| Crystal | Space group | Case | Theory | Remark | Equilibrium activation energy for diffusion by the Ti vacancy mechanism, relative to its most stable site (Ti-rich limit) [eV] | Equilibrium activation energy Q for diffusion via Ti vacancies in the Si-rich limit, measured from its lowest-energy site [eV] |
|---|---|---|---|---|---|---|
| titanium silicide (TiSi) | Pnma, #62 | solute Ru atoms, chemical-potential range limited by precipitation of the pure elements or by vacancies forming spontaneously, without other compounds as competing phases | DFT (r2SCAN) | this method missed its lab check | 7.80 | 4.60 |